Computed values

Q: What does PBEsol+DMFT give for Mn2Ge in I4/mmm?
A: The largest lasting moment of a d shell in the paramagnet is 2.078 μB and the largest instantaneous moment of a d shell is 2.730 μB.

Task: estimate the PBEsol+DMFT result for Mo2O3 in R-3c (+1.5% uniaxial deformation along [11-20], cell otherwise fixed).
Answer: largest lasting moment of a d shell in the paramagnet 0.000 μB, largest instantaneous moment of a d shell 1.632 μB and mass enhancement of the quasiparticles 1.146

Q: What does PBEsol+DMFT give for PdAlO2 in P63/mmc (on the lattice of PdGaO2)?
A: The largest lasting moment of a d shell in the paramagnet is 0.095 μB, the largest instantaneous moment of a d shell is 0.886 μB and the mass enhancement of the quasiparticles is 1.322.

Task: estimate the PBEsol+DMFT result for MnRh2Al3 in P4/mmm.
Answer: largest lasting moment of a d shell in the paramagnet 1.886 μB, largest instantaneous moment of a d shell 2.530 μB and mass enhancement of the quasiparticles 3.603

Q: What does PBEsol+DMFT give for NiCu2 in Cmcm?
A: The largest lasting moment of a d shell in the paramagnet is 0.172 μB, the largest instantaneous moment of a d shell is 0.974 μB and the mass enhancement of the quasiparticles is 1.558.

Task: estimate the PBEsol+DMFT result for full-Heusler SnRh2Mn.
Answer: largest lasting moment of a d shell in the paramagnet 3.992 μB and largest instantaneous moment of a d shell 4.084 μB

Task: estimate the PBEsol+DMFT result for NbTiLa2Ge2 in P-4m2.
Answer: largest lasting moment of a d shell in the paramagnet 0.200 μB, largest instantaneous moment of a d shell 1.761 μB and mass enhancement of the quasiparticles 1.077

Q: What does PBEsol+DMFT give for Cr7Al2 in P-3m1?
A: The largest lasting moment of a d shell in the paramagnet is 0.389 μB, the largest instantaneous moment of a d shell is 2.049 μB and the mass enhancement of the quasiparticles is 1.318.

Task: estimate the PBEsol+DMFT result for InCo3N in Pm-3m (keeping the Co3PdN lattice).
Answer: largest lasting moment of a d shell in the paramagnet 0.512 μB, largest instantaneous moment of a d shell 1.481 μB and mass enhancement of the quasiparticles 2.066

Q: What does PBEsol+DMFT give for In2AlCo6Zr3 in Immm?
A: The largest lasting moment of a d shell in the paramagnet is 0.482 μB, the largest instantaneous moment of a d shell is 1.466 μB and the mass enhancement of the quasiparticles is 1.953.

Q: What does PBEsol+DMFT give for Ir2Ti2Ca in I4/mmm (pressurized to 2.5 GPa)?
A: The largest lasting moment of a d shell in the paramagnet is 0.131 μB, the largest instantaneous moment of a d shell is 1.590 μB and the mass enhancement of the quasiparticles is 1.116.

Q: What does PBEsol+DMFT give for AlCoGe in P4/nmm (biaxial ε∥ = -1%, (110) plane)?
A: The largest lasting moment of a d shell in the paramagnet is 0.257 μB, the largest instantaneous moment of a d shell is 1.349 μB and the mass enhancement of the quasiparticles is 1.454.